Ca2 Ge4 Ir1 Pd3 (P-4m2) by DFT (r2SCAN) => volume 18.4 Å³/atom
Ag2 Al4 Ga5 (C2/m) by DFT (r2SCAN) => CIE 1976 lightness 95, redness (a*) 0.00, colour coordinate b* 0.00, chroma C* 0.00
Au1 F1 Ni1 (Cmc2$_1$) by DFT (r2SCAN) => mean atoms-in-molecules (AIM) charge on Ni 0.97 e, mean atoms-in-molecules (AIM) charge on Au -0.23 e, mean atoms-in-molecules (AIM) charge on F -0.74 e
Ba3Sr8Ca (P-31m) by DFT (r2SCAN) (remark: metallic, and in good metals electrons carry most of the heat) => Pugh's ductility index (B/G) 1.78, v$_l$ 2.65 km/s, shear sound velocity 1.50 km/s, average elastic wave velocity v$_m$ 1.67 km/s, Debye temperature (Θ$_D$) 129 K, minimum lattice thermal conductivity 0.21 W/m·K